First-principles data

SiH4(ads) → SiH3(ads) + H(ads) on acetylacetonate-covered Mo(110) (1.7 ligands/nm²), 1.75 nm² cell, acac: acetylacetonate
functional: harmonic transition-state theory on r2SCAN+rVV10//rev-vdW-DF2
remark: the same calculation in rev-vdW-DF2 missed its lab check on clean surfaces' barriers; an adsorbed state may be short-lived; the search may have missed a lower arrangement of the layer; no saddle, as the path falls straight to the products
log10 of the backward rate constant in site⁻¹ s⁻¹ at 300 °C and unit coverages: 6.5

(0001) surface of α-Al2O3, hydroxylated with 15.3 bridging OH per nm², reaction O-H* + ZrBr4 → O-ZrBr3* + HBr (first ligand exchange), calculated in a cell of 1.37 square nanometers
functional: RPBE//r2SCAN+rVV10
remark: not checked against measurements
energy change on reactant adsorption (adsorbed minus separated): -0.59 eV
net energy change from isolated reactants to isolated products: -0.06 eV
energy of reaction ΔEr at the most favourable site studied (reactants and products both separated): -0.49 eV